Calculated properties

Task: estimate the DFT (r2SCAN) result for interstitial N in zinc-blende InP (F-43m) (neutral, 1 unpaired electron).
Answer: d<sub>NN</sub>(N–P) 1.62 angstrom and nitrogen–indium distance for the 2 closest indium neighbors 2.17 angstrom